Simulation summary

Mn2IrSn [F-43m] by DFT (r2SCAN) (remark: not the ground state; without LO-TO splitting) → ω_max(Γ) 223 1/cm